When B on C's site with added H near the interface of SiO2 on the polar faces of 4H-SiC (6.4 Å into the 4H-SiC from interface 1, the Si face, (0001), of 4H-SiC against SiO2) is calculated with r²SCAN (remark: one site in one model; the passivant doesn't stay bonded at the defect; not checked against measurements), the binding energy (positive if bound) relative to interstitial H 7.0 Å into the 4H-SiC (Fermi level at the CBM of 4H-SiC) is -0.36 eV.